DFT results

Crystal  Symmetry  System  Functional  Result
α-manganese(II) sulfate  -  -2.4% isotropic strain within the (001) plane  r²SCAN  lowest zone-center optical phonon frequency (negative if imaginary) 53.64 cm-1
Mo2RhCo5  Amm2  -  PET-OMat-S (machine-learned potential)  lowest zone-center optical phonon frequency (negative if imaginary) 118.9 cm-1
Yb-Pd compound YbPd₂  Fd3̄m, cubic  -  PET-OMat-S (machine-learned potential)  lowest zone-center optical phonon frequency (negative if imaginary) -33.71 cm-1
Ti-Zn-Al compound Ti₅Zn₂Al  I4/mmm, tetragonal  -  HSE06  lowest zone-center optical phonon frequency (negative if imaginary) 149.2 cm-1
magnesium cadmium sulfide MgCdS₂  P3m1, trigonal  -  PET-MAD-S 1.6 (machine-learned potential)  lowest zone-center optical phonon frequency (negative if imaginary) 65.64 cm-1
strontium iron tin germanide SrFeSn₂Ge  I4mm, tetragonal  -  PBEsol  lowest zone-center optical phonon frequency (negative if imaginary) 71.36 cm-1
LaIrAg  Imma  -  PET-MAD-S 1.6 (machine-learned potential)  lowest zone-center optical phonon frequency (negative if imaginary) 33.16 cm-1
Ba4Ga3Si  Pmm2  -  MACE-MPA-0 (machine-learned potential)  lowest zone-center optical phonon frequency (negative if imaginary) 19.51 cm-1
manganese boride Mn₂B₃  Cmcm, orthorhombic  ferromagnetic order  PBEsol  lowest zone-center optical phonon frequency (negative if imaginary) 144.0 cm-1
scandium indium sulfide Sc₂InS  R3̄m, rhombohedral  -  PBEsol  lowest zone-center optical phonon frequency (negative if imaginary) 102.3 cm-1
magnesium zinc oxide Mg₃ZnO₄  Pmmm, orthorhombic  -  PBEsol  lowest zone-center optical phonon frequency (negative if imaginary) 150.6 cm-1; ε_∞ (isotropic average) 3.628; polarization-averaged long-wavelength refractive index 1.905
Ir-Au compound Ir₃Au  R3̄m, rhombohedral  -  PET-OMat-S (machine-learned potential)  lowest zone-center optical phonon frequency (negative if imaginary) 53.09 cm-1